Calculated properties

compound & symmetry & case & method & remark & result & lab value \\
\hline
cubic HfTaC$_{2}$ & Fd$\bar{3}$m & neutral point defect V$_{\mathrm{C}}$, C-rich & DFT (r2SCAN) & - & E$_{form}$ 1.16 eV & - \\
r-BN & R3m & - & r2SCAN+rVV10 & - & K$_{0}$ 146 GPa & bulk modulus = 33.4 GPa (rhombohedral, energy-dispersive XRD) \\
rhombohedral Li$_{2}$Mg$_{2}$O$_{3}$ & R$\bar{3}$m & - & DFT (r2SCAN) & - & shear modulus 104 GPa; E-modulus 246 GPa & - \\
Mn10AlSi9N20 & P1 & - & DFT (r2SCAN) & - & crystallographic density D$_{x}$ 4.35 g/cc; energy above the convex hull of competing phases 25 meV per atom; cohesive energy of the solid 5.37 eV atom⁻¹; electronic density of states at the Fermi level N(E$_{F}$) 0.17 per eV per atom & - \\
cesium tantalum tungsten antimonide CsTa14W20Sb4 & No. 123 & - & DFT (r2SCAN) & - & Wulff-shape surface energy Σγ_hkl A$_{hkl}$/ΣA_hkl 0.62 J m⁻²; largest {hkl} Wulff area fraction 82 %; flatness of the minimum-surface-energy crystal shape 8.82; particle elongation (Gibbs–Wulff construction) 1; particle sphericity from the Wulff construction 0.47 & - \\
(10$\bar{1}$0)-oriented hexagonal NiZn$_{3}$ surface & P6$_{3}$/mmc & - & RPBE & on (10−10), next to Ni & E$_{ads}$(dissociated H$_{2}$, adjacent fragments, RPBE) 0.29 eV & - \\
orthorhombic WMo$_{2}$B$_{2}$ & Pmmn & - & DFT (r2SCAN) & - & total magnetic moment per atom 0.00 μB/atom & - \\
monoclinic aluminum monotelluride (AlTe) & C2/m & - & r2SCAN+rVV10 & - & K$_{0}$ 22 GPa & - \\
orthorhombic K$_{6}$Tl$_{2}$TaNbO$_{6}$F$_{6}$ & Amm2 & point defect H$_{\mathrm{i}}$ & the study of a defect in DD-RSH-CAM (on r2SCAN+rVV10's structures) & - & interstitial H donor level below the CBM (DD-RSH-CAM) 0.51 eV; acceptor charge transition level (CTL) of the defect above E$_{V}$ in DD-RSH-CAM 4.25 eV; min(E$_{T}$ − E$_{V}$, E$_{C}$ − E$_{T}$) for the deepest defect level in DD-RSH-CAM 0.51 eV & - \\
orthorhombic SrPdIn$_{2}$ & Cmcm & - & DFT (r2SCAN) & - & atomic volume 24.7 Å³/atom & - \\
Ir2Sn2Sb & P63/mmc & (0001) surface, sites: 1 & RPA, on RPBE's structures & - & RPA adsorption energy of H -0.09 eV; RPA adsorption energy of S -0.62 eV; RPA adsorption energy of H relative to that of S 0.53 eV & - \\
tetragonal Cr$_{2}$GeO$_{6}$ & P4$_{2}$/mnm & - & DFT (r2SCAN) & - & computed energy gap 0.00 eV & - \\